{"formula": "hexagonal tungsten mononitride", "sg": "P6₃mc", "case": "Ga substitutional on W, 1 of 18 replaced", "xc": "DFT (PBEsol)", "substitutional energy [eV]": 1.30}
{"formula": "orthorhombic TaNbMo₂Al₁₂", "sg": "Pmmm", "case": "neutral Al on the Mo site, pure-element reservoirs, 32-atom supercell", "xc": "DFT (PBEsol)", "defect formation enthalpy ΔH_f [eV]": 1.96}
{"formula": "tetragonal K₂TaNbO₆", "sg": "P4/mmm", "case": "N substitutional on O (next to 2 Ta), 1 of 18 replaced", "xc": "DFT (PBEsol)", "total magnetic moment per cell [μB]": 1, "highest spin moment of any atom [μB]": 0.418}
{"formula": "monoclinic W₂MoS₃Se₃", "sg": "Cm", "case": "free-standing 2D crystal, 1L", "xc": "r2SCAN+rVV10", "remark": "doubtful", "ionization potential [eV]": 5.77}
{"formula": "cubic ordered Sn₀.₁₂₅Si₀.₈₇₅", "sg": "P4̄3m", "case": "neutral vacancy on the Si sublattice (next to 4 Si), supercell of 32 atoms", "xc": "DFT (r2SCAN)", "mean outward relaxation of the nearest neighbours around the defect [Å]": -0.246, "maximum atomic displacement in the host lattice [Å]": 0.516}
{"formula": "(001) orthorhombic PtCu₄ surface", "sg": "Immm", "case": "19.7 Å slab", "xc": "DFT-LDA", "remark": "doubtful: it includes the strain energy of another functional's geometry", "E_surf [J/m²]": 2.56}
{"formula": "defect chalcopyrite cadmium indium selenide", "sg": "I4̄", "xc": "MACE-MPA-0+D3(BJ) (machine-learned potential)", "V/N [Å3/atom]": 28.7}
{"formula": "monoclinic lithium selenate", "sg": "P2₁/c", "xc": "SevenNet-0 (machine-learned potential)", "formation energy from the elements [eV/atom]": -1.48, "expt.": "Li2SeO4 (R-3): formation enthalpy -1127.7 kJ/mol (single crystal, 298.15 K, solution calorimetry)"}
{"formula": "marcasite-type ruthenium diantimonide", "case": "neutral N interstitial, Ru-rich environment, 24 atoms per supercell", "xc": "DFT (r2SCAN)", "remark": "doubtful: it includes the strain energy of another functional's geometry", "defect formation enthalpy ΔH_f [eV]": 2.83}
{"formula": "monoclinic Bi₄SSeTe₄", "sg": "C2/m", "case": "free-standing 2D crystal, 1L", "xc": "PBE+D3(BJ)", "computed energy gap [eV]": 0.95}
{"formula": "Ge3Si3P4As2", "sg": "Cm", "case": "sheet, 1 layer", "xc": "SevenNet-0+D3(BJ) (machine-learned potential)", "formation energy from the elements [eV/atom]": 0.00}
{"formula": "cubic FeMn", "sg": "Pm3̄m", "xc": "DFT (PBEsol)", "remark": "doubtful: the cells may differ in a second way, such as a distortion that only some of them made, so their differences needn't come from the stated change", "N(E) within ~0.2 eV of E_F [states/eV per atom]": 1.095}
{"formula": "rhombohedral AgAsO₃", "sg": "R3̄c", "xc": "RPBE", "remark": "doubtful: it includes the strain energy of another functional's geometry", "formation energy from the elements [eV/atom]": -0.48}
{"formula": "monoclinic ordered MgI₁.₂₅Br₀.₇₅", "sg": "Cm", "case": "free-standing 2D crystal, 1L", "xc": "HSE06@PBE", "computed minimum direct energy gap [eV]": 4.716}
{"formula": "monoclinic PtCu", "sg": "C2/m", "xc": "DFT (r2SCAN)", "V/N [Å3/atom]": 13.6}
{"formula": "trigonal ordered Si₀.₅Ge₀.₅", "sg": "P3m1", "xc": "DFT (r2SCAN)", "formation energy from the elements [eV/atom]": 0.02}